Compound  Space group  Case  Functional  Result
Ag2CdGeSeTe3  Cm, no. 8  uniaxial strain ∥ [100]: +1%  PBEsol  cell volume per atom 29.8 Å³ per atom
ScZrV2Bi2  I4mm, no. 107  cell parameters taken from ScZrV2Sb2  r²SCAN  lowest zone-center optical phonon frequency (negative if imaginary) 78.94 cm⁻¹